First-principles data

rhombohedral InBS3 (R-3); r2SCAN+rVV10; density: 3.71 g/cm^3; energy relative to competing phases: 79 meV atom⁻¹; cohesive energy: 4.18 eV/atom